Calculated properties

DFT-r2SCAN gives Ca3Al2Si3O12 (Ia-3d) an E_form of -3.31 eV per atom. As measured, it has a formation enthalpy of -6643.4 kJ/mol, or -3.4427 eV/atom (298 K).
r2SCANh gives AuAgTeS₃ (P2₁/c, no. 14) an E_form of -0.05 eV per atom.